DFT results

With scalar-relativistic r²SCAN, we obtain for a free pair of neutral calcium and barium atoms (putative electronic ground state) an energy of the second-lowest electron configuration found relative to the lowest at r = 2.6 Å of 0.50 eV, an energy of the second-lowest electron configuration found relative to the lowest at r = 2.8 Å of 0.48 eV, an energy of the second-lowest electron configuration found relative to the lowest at r = 3 Å of 0.45 eV and an energy of the second-lowest electron configuration found relative to the lowest at r = 3.25 Å of 0.17 eV.